DFT results

Q: What does r2SCAN+rVV10 give for La2YSb2 (P4/mbm)?
A: The volume dependence of the magnetic moment, ∂ln m/∂ln V is 2.37 and the bulk modulus B is 60.9 GPa.

Task: estimate the r²SCAN result for Ti₂CoPt₂CuAl₂ (P-4m2) (remark: metallic, and in good metals electrons carry most of the heat).
Answer: ratio of bulk to shear moduli (K/G) 2.80, v_l 5.28 km/s, S-wave velocity V_S 2.60 km/s, mean sound velocity v_m 2.92 km/s, Debye temperature 359 K and minimum lattice thermal conductivity κ_min 1.0 W/m-K

Task: estimate the r²SCAN result for SrNi₄P₂ (R-3m).
Answer: worst-axis ρ_0λ 180 ×10⁻¹⁶ Ω m²

Q: What does r²SCAN give for Sc₂Ni (Fd-3m)?
A: The number of interstitial electrons per formula unit is 0.39.